At the RPBE on r²SCAN geometries level, shear displacement of 1/3[-12-10] across the (10-10) slip plane in hexagonal beryllium (Be) (P63/mmc) (remark: not checked against measurements) shows an unstable SFE with out-of-plane relaxation only of 1028 mJ/m².
According to LDA on r²SCAN geometries, shear displacement of 1/3[2-1-10] across the (0001) slip plane in hexagonal carborundum (SiC) (P63mc) (4H polytype, slip between the widely spaced planes (shuffle set), 2% biaxial compressive in-plane strain) (remark: not checked against measurements) has an unstable SFE with both in-plane and out-of-plane relaxation of 3634 mJ/m².
According to DFT-r2SCAN, slip by 1/3[11-20] on (0001) in MoC (P-6m2) (remark: not checked against measurements) has an unstable SFE with out-of-plane relaxation only of 3768 mJ/m², a u_max/u_slip on the γ-line, with relaxation only perpendicular to the slip plane of 0.5 and a peak restoring shear stress from the GSFE curve, normal-only relaxation of 46.62 GPa.
At the HSE06 on r²SCAN geometries level, shear displacement of 1/6[11-2] across the (111) slip plane in cubic aluminium arsenide (AlAs) (F-43m) (glide set, free-electron concentration of 2×10²⁰ cm⁻³) (remark: not checked against measurements) shows an unstable SFE with out-of-plane relaxation only of 1353 mJ/m² and a generalized stacking fault energy (GSFE) at the end of the slip path, relaxed only normal to the fault plane of 29.3 mJ/m².
According to PBEsol on r²SCAN geometries, slip by 1/6[11-2] on (111) in InP (F-43m) (in the glide set, with 10×10²⁰ free electrons per cm³) (remark: not checked against measurements) has an unstable SFE with out-of-plane relaxation only of 1085 mJ/m² and a generalized stacking fault energy (GSFE) at the end of the slip path, relaxed only normal to the fault plane of 20.3 mJ/m².
According to HSE06 on r²SCAN geometries, shear displacement of 1/6[11-2] across the (111) slip plane in cubic zinc telluride (ZnTe) (F-43m) (glide set, biaxially stretched by 2% parallel to the slip plane) (remark: not checked against measurements) has an unstable SFE with out-of-plane relaxation only of 552 mJ/m² and a generalized stacking fault energy (GSFE) at the end of the slip path, relaxed only normal to the fault plane of 25.1 mJ/m².
At the LDA on r²SCAN geometries level, shear displacement of 1/2[1-10] across the (111) slip plane in cubic boron nitride (BN) (F-43m) (shuffle plane, 3% compression along the slip-plane normal, work done against that constant stress included) (remark: not checked against measurements) shows an unstable SFE with both in-plane and out-of-plane relaxation of 7395 mJ/m².
According to PBEsol on r²SCAN geometries, shear displacement of 1/6[11-2] across the (111) slip plane in cubic zinc monoselenide (ZnSe) (F-43m) (glide-set plane, compressed 3% along the slip-plane normal, with the work term of that constant normal stress included in the energy) (remark: not checked against measurements) has an unstable SFE with out-of-plane relaxation only of 862 mJ/m² and a generalized stacking fault energy (GSFE) at the end of the slip path, relaxed only normal to the fault plane of 29.0 mJ/m².
At the LDA on r²SCAN geometries level, shear displacement of 1/2[1-11] across the (110) slip plane in cubic nickel monoaluminide (NiAl) (Pm-3m) (2% biaxial tensile strain in the plane) (remark: not checked against measurements) shows an unstable SFE with out-of-plane relaxation only of 923 mJ/m² and a generalized stacking fault energy (GSFE) at the end of the slip path, relaxed only normal to the fault plane of 856 mJ/m².
According to LDA on r²SCAN geometries, shear displacement of 1/2[110] across the (001) slip plane in cubic hafnium(IV) carbide (HfC) (Fm-3m) (remark: not checked against measurements) has an unstable SFE with out-of-plane relaxation only of 3353 mJ/m².
At the PBEsol on r²SCAN geometries level, slip by 1/3[-1-123] on (11-22) in Re (P63/mmc) (remark: not checked against measurements) shows an unstable SFE with out-of-plane relaxation only of 3056 mJ/m².
According to LDA on r²SCAN geometries, slip by 1/6[-1-12] on (111) in PbSe (Fm-3m) (remark: not checked against measurements; the crystal is soft or unstable, so it depends on the cell's height) has an unstable SFE with out-of-plane relaxation only of 365 mJ/m² and a generalized stacking fault energy (GSFE) at the end of the slip path, relaxed only normal to the fault plane of 315 mJ/m².
According to HSE06 on r²SCAN geometries, shear displacement of 1/6[11-2] across the (111) slip plane in cubic elemental silicon (Si) (Fd-3m) (glide set, biaxially stretched by 2% parallel to the slip plane) (remark: not checked against measurements) has an unstable SFE with out-of-plane relaxation only of 1886 mJ/m² and a generalized stacking fault energy (GSFE) at the end of the slip path, relaxed only normal to the fault plane of 72.2 mJ/m².
According to HSE06 on r²SCAN geometries, shear displacement of 1/3[1-100] across the (0001) slip plane in hexagonal cadmium monosulfide (CdS) (P63mc) (glide-set plane, compressed 3% along the slip-plane normal, with the work term of that constant normal stress included in the energy) (remark: not checked against measurements) has an unstable SFE with out-of-plane relaxation only of 701 mJ/m² and a generalized stacking fault energy (GSFE) at the end of the slip path, relaxed only normal to the fault plane of 18.6 mJ/m².
According to DFT-r2SCAN, slip by 1/3[-12-10] on (10-10) in Ru (P63/mmc) (remark: not checked against measurements) has an unstable SFE with both in-plane and out-of-plane relaxation of 1177 mJ/m² and a fractional slip displacement at the energy maximum, with lateral as well as normal relaxation of 0.64.
At the HSE06 on r²SCAN geometries level, shear displacement of 1/2[110] across the (001) slip plane in cubic indium monoarsenide (InAs) (F-43m) (slip between atomic layers separated by 1.53 Å) (remark: not checked against measurements; the cell has little or no gap) shows an unstable SFE with out-of-plane relaxation only of 1682 mJ/m².
According to LDA on r²SCAN geometries, shear displacement of 1/2[1-10] across the (111) slip plane in cubic Cu3Pt (Pm-3m) (slip between atomic layers separated by 2.13 Å) (remark: not checked against measurements) has an unstable SFE with both in-plane and out-of-plane relaxation of 326 mJ/m².
At the RPBE on r²SCAN geometries level, slip by [100] on (001) in RhSi (P213) (between atomic planes 1.43 Å apart) (remark: not checked against measurements) shows an unstable SFE with both in-plane and out-of-plane relaxation of 1293 mJ/m².
At the RPBE on r²SCAN geometries level, shear displacement of 1/2[1-10] across the (111) slip plane in cubic Cu3Au (Pm-3m) (glide-plane interlayer distance 2.12 Å, biaxially stretched by 2% parallel to the slip plane) (remark: not checked against measurements) shows an unstable SFE with both in-plane and out-of-plane relaxation of 252 mJ/m².
According to PBEsol on r²SCAN geometries, slip by 1/3[1-100] on (0001) in InN (P63mc) (in the glide set, under 3% tensile strain along the plane's normal, counting the work against that constant stress) (remark: not checked against measurements) has an unstable SFE with out-of-plane relaxation only of 1230 mJ/m² and a generalized stacking fault energy (GSFE) at the end of the slip path, relaxed only normal to the fault plane of 49.6 mJ/m².
According to DFT-r2SCAN, shear displacement of 1/3[-12-10] across the (10-10) slip plane in hexagonal cadmium(II) selenide (CdSe) (P63mc) (slip between atomic layers separated by 2.51 Å) (remark: not checked against measurements) has an unstable SFE with out-of-plane relaxation only of 507 mJ/m², a u_max/u_slip on the γ-line, with relaxation only perpendicular to the slip plane of 0.5 and a peak restoring shear stress from the GSFE curve, normal-only relaxation of 3.95 GPa.
According to LDA on r²SCAN geometries, shear displacement of 1/2[110] across the (001) slip plane in cubic aluminium nitride (AlN) (F-43m) (slip between atomic layers separated by 1.09 Å) (remark: not checked against measurements) has an unstable SFE with both in-plane and out-of-plane relaxation of 4838 mJ/m².
According to RPBE on r²SCAN geometries, glide by [001] on the (110) slip plane of cubic IrAl (Pm-3m) (remark: not checked against measurements) has an unstable SFE with out-of-plane relaxation only of 1620 mJ/m².
At the LDA on r²SCAN geometries level, shear displacement of 1/2[110] across the (001) slip plane in cubic Ni3Ga (Pm-3m) (slip between atomic layers separated by 1.77 Å) (remark: not checked against measurements) shows an unstable SFE with out-of-plane relaxation only of 1149 mJ/m² and a generalized stacking fault energy (GSFE) at the end of the slip path, relaxed only normal to the fault plane of -46.9 mJ/m².